Na₄Si₅O₁₂ (Ima2), gap: HSE06, wavelength: 250, thickness: 500 | r²SCAN+rVV10 with independent particles and HSE06's gap, at 250 nm | refractive index at 250 nm (for photon energies below the direct gap) 1.55 | refractive-index anisotropy Δn at 250 nm (when below the direct energy gap) 0.010